First-principles data

PW91 gives a neutral Cd vacancy in CdZnSn2O6 (R3) (40-atom cell) a calculated widest gap in the density of states around E_F of 1.455 eV and a calculated energy separation between the highest filled and lowest empty states of 0.000 eV.